1. CaAuCuGe2 [I-4m2], (100) surface, 8.5 Å film: r2SCAN+SOC (remark: doubtful) DOS near EF (about ±0.2 eV) 0.378 states/eV per atom
2. Mg4PtCu [I422]: optB88-vdW DOS near EF (about ±0.2 eV) 0.413 states/eV per atom
3. Sr₂AuCu [P2₁/m]: r2SCAN+SOC DOS near EF (about ±0.2 eV) 0.537 states/eV per atom
4. Mg₂Rh₃In (110) surface [P4/mmm], t_film = 8.9 Å: r2SCAN DOS near EF (about ±0.2 eV) 0.518 states/eV per atom